The reaction O-TaCl4* + Si2H6 → O-TaHCl3* + SiH2(SiH3)Cl (ligand swap with a co-reactant; following O-H* + TaCl5 → O-TaCl4* + HCl; the grafted Ta is bonded to one O and one OH of the surface) on α-cristobalite SiO2(101) with 4.9 single silanols per nm² (1.63 nm² cell) was studied in transition-state theory on HSE06-D3(BJ)//r²SCAN+rVV10 (remark: not checked against measurements), where its log k (base 10, s⁻¹) referenced to the adsorbed state, T = 300 °C equals 2.9 and its log k (base 10, s⁻¹) referenced to the adsorbed state, T = 400 °C equals 4.2.
Within transition-state theory on HSE06-D3(BJ)//r²SCAN+rVV10, the reaction SnCl4(g) + H* → SnCl3* + HCl(g) (exchange with a surface group; the two bonds swap partners) at a surface Si atom on H-covered Si(001)-2×1 (2.36 nm² cell) (remark: not checked against measurements; a higher saddle may lie on the way; other bonds change too) is found to have a log k (base 10, s⁻¹) referenced to the adsorbed state, T = 800 °C of 8.2 and a log k (base 10, s⁻¹) referenced to the adsorbed state, T = 1000 °C of 9.0.